Calculations on Ba3IrZn2 [Pnma, orthorhombic] with r2SCAN yield an average Bader charge of Ba of 1.03 e, an average Bader charge of Ir of -1.62 e and an average Bader charge of Zn of -0.73 e.